{"formula": "monoclinic In₃AlN₄", "sg": "#6", "xc": "r2SCAN+SOC", "cell volume per atom [Å3/atom]": 14}